{"compound": "TiAl₅", "space_group": "No. 12", "system": "In(Al) (site 1 of 3), 1/30 substitution", "method": "HSE", "DOS within ~0.4 eV of EF [states/eV per atom]": 0.478}
{"compound": "CuGa₃P₂Se₂", "space_group": "No. 115", "system": "Si(P), 12.5% Si doping", "method": "TASK", "calculated maximum gap around the Fermi energy [eV]": 1.410, "calculated gap between the highest occupied and lowest unoccupied levels [eV]": 0.000}
{"compound": "Ti₃Ta(100) slab", "space_group": "No. 44", "system": "4.2 Å slab", "method": "GGA-PBEsol", "WF [eV]": 3.56}
{"compound": "CdHgZnS₃(100) slab", "space_group": "No. 4", "system": "12.0 Å slab", "method": "HSE", "avg. NN distance rNN [Å]": 2.397, "height difference between the highest and lowest nuclei in the film [Å]": 10.19, "minimum nearest-neighbour distance [Å]": 2.325}
{"compound": "Hf₂TaNbC₄", "space_group": "No. 166", "system": "neutral V(Hf), 32-atom supercell, referenced to the pure elements", "method": "r2SCAN+D3(BJ)-ATM+SOC", "remark": "doubtful: it includes the strain energy of another functional's geometry", "formation enthalpy [eV]": 6.71}
{"compound": "Na₂HOBr", "space_group": "No. 11", "method": "r2SCAN+D4", "effective mass of electrons [m_e]": 0.38}
{"compound": "Pd₅AuIn₆", "space_group": "No. 10", "method": "optB88-vdW", "DOS within ~0.4 eV of EF [states/eV per atom]": 0.311}
{"compound": "GeSeTe", "space_group": "No. 5", "system": "neutral V(Se), 36-atom supercell, referenced to the pure elements", "method": "MACE-MPA-0+D3(BJ) (machine-learned potential)", "formation enthalpy [eV]": 0.97}